(110) CaTiO3/CaZrO3 perovskite SL, 1 and 1 cation planes in turn, stress-free, space group P21/c, pseudocubic axes a ≤ b / DFT (LDA) (remark: the same calculation in PBEsol on the r2SCAN+rVV10 structure missed its lab check) / clamped-ion permittivity ε∞,a: 5.25 / high-frequency dielectric constant along b: 5.19 / optical dielectric constant along the c axis: 4.91
amorphous gallium-zinc oxide (1:5 Ga:Zn), Zn atom (bonded to 4 O; 3.50 Å from the defect) at an O vacancy holding two H (charge +2; as one H on metal and a hydroxyl; the missing O was bonded to 4 Zn; nearest metals Zn at 1.9 Å, Zn at 2.0 Å, Zn at 2.4 Å, Zn at 2.7 Å and Zn at 3.5 Å) / LAK on r²SCAN geometries (remark: such values missed their lab check; a learned potential made the glass; the sign means little, as η is near 1) / ⁶⁷Zn NMR quadrupolar coupling parameter C_Q: -14.1 MHz
reaction Ni(dmap)2* → Ni(dmap)* + dmap* on Ni/Si-terminated NiSi(111) precovered with 2.6 N(CH3)2 per nm², 1.54 nm² cell, dmap: 1-dimethylamino-2-propoxide / harmonic transition-state theory on r²SCAN+rVV10//rev-vdW-DF2 (remark: the same calculation in rev-vdW-DF2 missed its lab check on clean surfaces' barriers; the layer rearranges into a higher form than its reference, and a lower one may exist; may be too fast, as any rise to the separated fragments isn't counted) / log10 of the forward rate coefficient in s⁻¹ at 200 °C: 9.5 / log10 of the forward rate coefficient in s⁻¹ at 300 °C: 10.0 / log10 of the forward rate coefficient in s⁻¹ at 400 °C: 10.4
reaction NiCp(NO)* → Ni(Cp)* + NO* on Si-terminated NiSi2(111) precovered with 2.6 N(CH3)2 per nm², 1.15 nm² cell / harmonic transition-state theory on optB88-vdW//rev-vdW-DF2 (remark: the same calculation in rev-vdW-DF2 missed its lab check on clean surfaces' barriers; may be too fast, as any rise to the separated fragments isn't counted) / log10 of the forward rate coefficient in s⁻¹ at 200 °C: 8.2 / log10 of the forward rate coefficient in s⁻¹ at 300 °C: 9.0 / log10 of the forward rate coefficient in s⁻¹ at 400 °C: 9.5 / log10(reaction probability per collision from the gas) at 300 °C, site blocking by the layer ignored: 0.0